First-principles data

Within r2SCAN, SrCa₂Mg₉ intermetallic (R-3m) is found to have a mean atomic volume of 28 Å³/atom.
Ca₃Co₄Ga₄ intermetallic (I-43m) was studied in r2SCAN, where its mean atomic volume equals 18 Å³/atom.
Within r2SCAN, TaFe4Ru (F-43m) is found to have a mean atomic volume of 13 Å³/atom.
Y4CuAl3 (P4/mmm) was studied in r2SCAN, where its mean atomic volume equals 23 Å³/atom.
Within r2SCAN+rVV10, C₁₈H₃₂CuN₂O₈P₂ (P-1) is found to have a mean atomic volume of 9 Å³/atom.
Within r2SCAN+rVV10, the iron tantalum telluride FeTaTe₄ (Pmn2₁) is found to have a mean atomic volume of 26 Å³/atom.
U2I6Br (P1) was studied in r2SCAN+U, where its mean atomic volume equals 53 Å³/atom.
the lanthanum cobalt protactinium oxide LaCo₂PaO₆ (R-3) was studied in r2SCAN+U, where its mean atomic volume equals 15 Å³/atom.